Computed values

VOI2 (Imm2) | r2SCAN+U+rVV10 (remark: the magnetic order is undecided) | magnetic moment: 0.25 μB/atom